| Crystal | Symmetry | Method | Result |
|---|---|---|---|
| Ti2Fe2Zn | Immm | DFT-r2SCAN | electrons per atom (filled shells, Ti 3d) 3.0; band centre from the Fermi level (filled shells, Ti 3d) -1.71 eV; electrons per atom (filled shells, Fe 3d) 6.9; band centre from the Fermi level (filled shells, Fe 3d) -2.18 eV; electrons per atom (filled shells, Zn 3d) 9.9; band centre from the Fermi level (filled shells, Zn 3d) -7.25 eV |
| rhombohedral Li2FeRh3O8 | R-3m, No. 166 | r2SCAN+U | electrons per atom (filled shells, Fe 3d) 5.7; band centre from the Fermi level (filled shells, Fe 3d) -6.15 eV; electrons per atom (filled shells, Rh 4d) 7.1; band centre from the Fermi level (filled shells, Rh 4d) -2.80 eV; electrons per atom (filled shells, O 2p) 4.9; band centre from the Fermi level (filled shells, O 2p) -3.87 eV |
| trigonal PdSb2O6 | P321, No. 150 | DFT-r2SCAN | electrons per atom (filled shells, Pd 4d) 8.4; band centre from the Fermi level (filled shells, Pd 4d) -2.73 eV; electrons per atom (filled shells, Sb 5s) 0.7; band centre from the Fermi level (filled shells, Sb 5s) -9.90 eV; electrons per atom (filled shells, Sb 5p) 1.1; band centre from the Fermi level (filled shells, Sb 5p) -6.71 eV |
| monoclinic Cu2Ga2Se7Cl8 | C2/c, No. 15 | r2SCAN+rVV10 | electrons per atom (filled shells, Cu 3d) 9.8; band centre from the valence band top (filled shells, Cu 3d) -1.20 eV; electrons per atom (filled shells, Ga 4s) 0.9; band centre from the valence band top (filled shells, Ga 4s) -9.33 eV; electrons per atom (filled shells, Ga 4p) 1.5; electrons per atom (filled shells, Se 4p) 4.0 |
| Nd2Zn3Ge6 | Cmcm | DFT-r2SCAN | electrons per atom (filled shells, Nd 5d) 2.4; band centre from the Fermi level (filled shells, Nd 5d) -3.09 eV; electrons per atom (filled shells, Zn 3d) 9.9; band centre from the Fermi level (filled shells, Zn 3d) -8.02 eV; electrons per atom (filled shells, Ge 4s) 1.4; band centre from the Fermi level (filled shells, Ge 4s) -8.91 eV |
| C7H5ONS | P21 | r2SCAN+rVV10 | electrons per atom (filled shells, N 2p) 3.7; band centre from the valence band top (filled shells, N 2p) -7.12 eV; electrons per atom (filled shells, S 3p) 4.4; band centre from the valence band top (filled shells, S 3p) -1.53 eV |
| monoclinic Ca3Cu3(AsO4)4 | P2_1/c, No. 14 | r2SCAN+U | electrons per atom (filled shells, Cu 3d) 9.2; band centre from the valence band top (filled shells, Cu 3d) -3.14 eV; electrons per atom (filled shells, As 4s) 0.5; band centre from the valence band top (filled shells, As 4s) -8.38 eV; electrons per atom (filled shells, As 4p) 1.2; band centre from the valence band top (filled shells, As 4p) -4.60 eV |
| monoclinic Tl3Cr2PaSe6 | C2/m, No. 12 | r2SCAN+rVV10 | electrons per atom (filled shells, Tl 6s) 1.8; band centre from the Fermi level (filled shells, Tl 6s) -5.79 eV; electrons per atom (filled shells, Tl 6p) 1.0; electrons per atom (filled shells, Cr 3d) 4.7; band centre from the Fermi level (filled shells, Cr 3d) -2.50 eV; electrons per atom (filled shells, Pa 6d) 2.7 |
| Mg2FeO2(BO3) | Pbam | r2SCAN+U | electrons per atom (filled shells, Fe 3d) 5.6; band centre from the valence band top (filled shells, Fe 3d) -5.99 eV; electrons per atom (filled shells, B 2p) 1.0; band centre from the valence band top (filled shells, B 2p) -5.34 eV; electrons per atom (filled shells, O 2p) 5.2; band centre from the valence band top (filled shells, O 2p) -3.30 eV |
| C15H15BrO3 | P21 | r2SCAN+rVV10 | electrons per atom (filled shells, C 2p) 2.8; band centre from the valence band top (filled shells, C 2p) -4.47 eV; electrons per atom (filled shells, H 1s) 0.7; band centre from the valence band top (filled shells, H 1s) -4.99 eV; electrons per atom (filled shells, O 2p) 4.4; band centre from the valence band top (filled shells, O 2p) -3.52 eV |
| monoclinic Ac5O4(TeO3)2I3 | C2/m, No. 12 | DFT-r2SCAN | electrons per atom (filled shells, Te 5p) 2.0; band centre from the valence band top (filled shells, Te 5p) -4.75 eV; electrons per atom (filled shells, I 5p) 5.4; band centre from the valence band top (filled shells, I 5p) -1.07 eV; electrons per atom (filled shells, O 2p) 4.8; band centre from the valence band top (filled shells, O 2p) -2.41 eV |
| C4H12Cl4N2Pt | Cmce | r2SCAN+rVV10 | electrons per atom (filled shells, N 2p) 3.3; band centre from the valence band top (filled shells, N 2p) -8.04 eV; electrons per atom (filled shells, H 1s) 0.6; band centre from the valence band top (filled shells, H 1s) -6.35 eV; electrons per atom (filled shells, Pt 5d) 8.6; band centre from the valence band top (filled shells, Pt 5d) -1.63 eV |